First-principles data

| crystal | space group | system | theory | instantaneous local moment √⟨m_z²⟩ from DMFT for the frontier bands [μB] |
|---|---|---|---|---|
| Li2CrF6 | No. 136 | bands: r2scan, kelvin: 600 | r2SCAN+DMFT on the frontier bands at 600 K | 2 |